Calculated properties

Nb2CuSb3 in P-4m2, No. 115
functional: MN12-SX
density of states within about 0.2 eV of the Fermi energy: 0.385 states/eV per atom

SrYZn in I4/mmm
functional: BEEF-vdW
density of states within about 0.2 eV of the Fermi energy: 1.599 states/eV per atom

orthorhombic platinum monogermanide, +1.5% (100) biaxial strain, out-of-plane dimension fixed
functional: HSE12s+SOC
density of states within about 0.2 eV of the Fermi energy: 0.208 states/eV per atom
E_strain: 8.059 meV atom⁻¹
mean in-plane stress (negative in compression): 5.104 GPa

GaCu2Ag in P-6m2, No. 187
functional: mBEEF
density of states within about 0.2 eV of the Fermi energy: 0.217 states/eV per atom
⟨v_F⟩: 9.936 10⁵ m/s

MgLa2Ca in P4mm, No. 99, using the CaLa2Zn cell parameters
functional: PBEsol
density of states within about 0.2 eV of the Fermi energy: 1.114 states/eV per atom
⟨v_F⟩: 2.896 10⁵ m/s
isotropically averaged Drude plasma energy: 3.681 eV
Drude ħω_p (ab-plane component): 3.897 eV
ω_p ∥ c: 3.206 eV
orientationally averaged ρλ figure of merit: 15.36 10⁻¹⁶ Ω m²

AlTlMn4 in Cmmm, No. 65
functional: optB88-vdW
density of states within about 0.2 eV of the Fermi energy: 0.994 states/eV per atom

Hf3LiAl2 in P4/mmm
functional: r²SCAN
density of states within about 0.2 eV of the Fermi energy: 0.725 states/eV per atom

Au4Nb in I4/m, No. 87
functional: r²SCAN
density of states within about 0.2 eV of the Fermi energy: 0.843 states/eV per atom

AuCo2Si2 in P4/mbm, No. 127
functional: LAK
density of states within about 0.2 eV of the Fermi energy: 0.309 states/eV per atom

BiMgIn in F-43m, No. 216, P = 3 GPa
functional: PBEsol
density of states within about 0.2 eV of the Fermi energy: 0.283 states/eV per atom
⟨v_F⟩: 7.371 10⁵ m/s

In6ZrAl in P4/mmm, No. 123, using the MgZrIn6 cell parameters
functional: optB88-vdW
density of states within about 0.2 eV of the Fermi energy: 0.386 states/eV per atom

MoTaSi in Cmcm, No. 63
functional: BLYP
density of states within about 0.2 eV of the Fermi energy: 0.515 states/eV per atom